First-principles data

Crystal  Case  Functional  Remark  Total IR intensity of their stretching modes after the reaction step (electric field normal to the surface) [km/mol]
H-terminated Si(110) (apart from the reaction site)  cell's unreacted Si-H bonds (9, held in place) around the step SiH4(g) → SiH3* + H* (at two bonded surface atoms (bare Ge and bare Ge)), 1.3 nm² surface cell  PBEsol Born charges  not checked against measurements; the product may have lower forms; rough, from few k-points  56